low-density amorphous InGaZnO$_{4}$ (4.75 g/cm³), O atom (bonded to 1 In, 1 Ga and 1 Zn at 1.82 to 2.04 Å), sample 2, generated by quenching, no defect introduced | r²SCAN with semicore states (remark: such values missed their lab check; a learned potential made the glass) | ¹⁷O quadrupole coupling constant (C_Q) 5.55 MHz